When HfI4 adsorbed on a full inhibitor layer of trimethoxy(propyl)silane (bound by Si(nPr)(OMe)3 + H* → SiC5H13O2* + CH4O; 2.8 per nm²) on amorphous SiO2 with 4.1 OH per nm² (1.45 nm² cell, gas at 10 Pa) is calculated with transition-state theory on rev-vdW-DF2//r²SCAN+rVV10 (remark: not checked against measurements; one patch of a glass that a learned potential made; the slab has a lower form; with estimated vibrations), the log10 of the equilibrium site occupancy (fraction of sites) by the intact molecule at 250 °C, neglecting reactions is -10.6.
We ran transition-state theory with Eckart tunneling on ωB97M-V//ωB97X-D3(BJ) on the gas-phase abstraction Ir(EtCp)(chd) + H → Ir(cyclo[CH2CHCHCHCHCH])(EtCp) + H2 (chd: 1,3-cyclohexadiene) (remark: not checked against measurements) and found that its log10(k∞/cm³ molecule⁻¹ s⁻¹) at 100 °C is -13.4, its log10(k∞/cm³ molecule⁻¹ s⁻¹) at 200 °C is -12.9, its log10(k∞/cm³ molecule⁻¹ s⁻¹) at 300 °C is -12.5 and its log10(k∞/cm³ molecule⁻¹ s⁻¹) at 400 °C is -12.2.
We ran r²SCAN+rVV10 on Al-substituted polar orthorhombic Hf0.5Zr0.5O2 with Al on 6.25% of cation sites and 1.56% of the O sites vacant to compensate it (film orientation (111), biaxial strain -1%, alloy model: one Hf15Zr15Al2O63 SQS, domain state: single, tensor axes: 1 = long axis, 3 = P direction from the fluorite reference) (remark: not checked against measurements) and found that its C44 is 76 GPa, its C55 is 51 GPa and its C66 is 104 GPa.
When the 24 Zn atoms in amorphous InGaZnO4 of low density (4.75 g/cm³) (defect-free, quenched sample 5) is calculated with LAK on r²SCAN geometries (remark: such values missed their lab check; a learned potential made the glass), the average magnitude of the ⁶⁷Zn quadrupole coupling constant C_Q over all Zn atoms is 24.4 MHz and the mean absolute ⁶⁷Zn C_Q of the 23 ZnO4 sites is 23.3 MHz.